DFT results

HISS gives a (100)-oriented surface of orthorhombic ordered Mg0.4Cd0.6Se0.4Te0.6 [#44] (6.7 Å slab) (remark: doubtful: it includes the strain energy of another functional's geometry) a surface energy σ of 0.36 J/m2.
r²SCAN predicts that a neutral vacancy on the silver sublattice (site 1 of 6) in monoclinic Ag6Pt5 [#8] (Ag-rich environment, 33 atoms per supercell) has a defect formation energy of 0.81 eV.